r2SCAN meta-GGA run on Mn4CoGe (Cmmm, #65) finished: density of states within about 0.2 eV of the Fermi energy = 1.009 states/eV per atom, spin polarization near EF = 24.21 %, max. atomic spin moment ms = 2.450 Bohr magnetons